Computed values

[rev-vdW-DF2//r2SCAN+rVV10] α-cristobalite SiO2(101) with 4.9 single silanols per nm², reaction O-Ni(C5H5)* + H2O → O-Ni(OH)* + CpH (co-reactant's ligand exchange; following O-H* + NiCp2 → O-Ni(C5H5)* + CpH; the grafted Ni is bonded to one O of the surface), 1.63 nm² cell (remark: not checked against measurements): adsorption energy of the reactant before it reacts (negative values mean binding) = -0.63 eV, ΔE_rxn from the separated reactants to the separated products = 0.95 eV, reaction energy excluding product desorption (separated reactants to adsorbed products) = 0.39 eV, desorption energy of the gaseous product = 0.57 eV